Simulation summary

r2SCAN on HSE06 geometries run on β-Ga2O3 in C2/m, N on O's site, charge +2, spin 1/2, on the O site with 3 Ga at a mean 1.91 Å, about C1 symmetry, nucleus: Ga with 3 O at 1.81 to 1.84 Å and 1 N at 1.95 Å, 1.95 Å from the atom with the most spin (remark: the isotropic part lacks core polarization; in a test radical the isotropic part was over 25% off the all-electron value) finished: gallium-69 contact hyperfine constant = -95.2 MHz, axial hyperfine coupling constant b of ⁶⁹Ga (with A∥ = a + 2b) = 3.31 MHz
TASK run on interface-adjacent H interstitial in the Al2O3/Al0.25Ga0.75N(0001) heterostructure, 5.0 Å inside the amorphous Al2O3 from interface 1, where it meets the Ga face (0001) of Al0.25Ga0.75N, charge +1 geometry bonded to 1 O, charge -1 geometry bonded to 2 Al (remark: one site in one model; a metastable level in HSE06; the H stays a proton, with its electrons on the stack's own atoms; its depth differs with its charge; the same calculation in HSE06 missed its lab check) finished: Fermi level position above the Al0.25Ga0.75N VBM where the stable charge state changes between 0 and -1 = 0.66 eV